amorphous SiO2 surface carrying 4.1 × 10¹⁴ OH/cm², band of the antisymmetric N-C stretch of CH3 bonded to N (mixed with the rock of CH3 bonded to N; one mode per cell) at the reacting site after the step O-H* + O-Hf(C5H5)(NMe2)2* → (O)2Hf(C5H5)(NMe2)* + HNMe2 (earlier: HfCp(NMe2)3 binds at O-H and loses NMe2 as HNMe2), computational cell 1.5 nm² in area by r²SCAN+rVV10 (remark: one small patch, and a learned potential made the glass; the product may have lower forms) => mean length of the stretching bonds 1.465 Å, Cartesian force constant between the bond's two atoms (along the bond) 18.6 eV/Å², share of the named motion in the band 41 %
Si(100)-(2×1), with one NH2 and one H on each dimer, and every NH2 on the same side of the row, band of the Si-H stretch of SiH bonded to three Si (3 modes per cell) at the reacting site after the step N-H* + HfCl4 → N-HfCl3* + HCl, 1.2 nm² cell by GGA-PBEsol (remark: the product may have lower forms) => mean length of the stretching bonds 1.505 Å
hydroxylated (-111) face of monoclinic-phase HfO2 with singly coordinated OH at 2.3 nm⁻² and bridging OH at 2.3 nm⁻², band of the Mo-Cl stretch of Cl bonded to Mo (mixed with the skeletal bend at Hf bonded to seven O; 2 modes per cell) at the reacting site after the step O-H* + MoO2Cl2 → O-MoO2Cl* + HCl, computational cell 1.3 nm² in area by r²SCAN+rVV10 (remark: the product may have lower forms) => mean length of the stretching bonds 2.270 Å, Cartesian force constant between the bond's two atoms (along the bond) 13.7 eV/Å²
Ge(100)-(2×1) with coadsorbed OH and H (one pair per dimer, all OH along one edge of the dimer row), band of the Mo-Cl stretch of Cl bonded to Mo (mixed with the skeletal bend at Mo bonded to Cl and three O; one mode per cell) at the reacting site after the step O-H* + MoO2Cl2 → O-MoO2Cl* + HCl, computational cell 1.3 nm² in area by r²SCAN+rVV10 (remark: the product may have lower forms) => mean length of the stretching bonds 2.304 Å, Cartesian force constant between the bond's two atoms (along the bond) 13.0 eV/Å², share of the named motion in the band 56 %
hydroxylated α-Al2O3(0001) surface with 15.3 bridging OH groups per nm², band of the Si-O stretch of O bonded to two Al and Si (one mode per cell) at the reacting site after the step O-H* + SiCl4 → O-SiCl3* + HCl, computational cell 1.4 nm² in area by r²SCAN+rVV10 (remark: the product may have lower forms) => mean length of the stretching bonds 1.581 Å, Cartesian force constant between the bond's two atoms (along the bond) 34.2 eV/Å²
(0001) surface of β-Si3N4 bearing 6.0 NH2 and 6.0 NH per square nanometer, band of the C-H stretch of CH3 bonded to N (the lower in wavenumber of 2 such; 2 modes per cell) at the reacting site after the step N-H* + SiMe3(NMe2) → N-SiMe2(NMe2)* + CH4, computational cell 1.5 nm² in area by r²SCAN+rVV10 (remark: the product may have lower forms) => mean length of the stretching bonds 1.103 Å, Cartesian force constant between the bond's two atoms (along the bond) 26.8 eV/Å²
AlN(10-10) with 1 ML NH2 atop surface Al and 1 ML H atop surface N (one per site), band of the Al-N stretch of NH2 bonded to Al (mixed with the rock of NH2 bonded to Al; motion of the slab's own bonds; the higher in wavenumber of 2 such; one mode per cell) at the reacting site before the step N-H* + Hf(NMe2)4 → N-Hf(NMe2)3* + HNMe2, computational cell 0.9 nm² in area by rev-vdW-DF2 => mean length of the stretching bonds 1.844 Å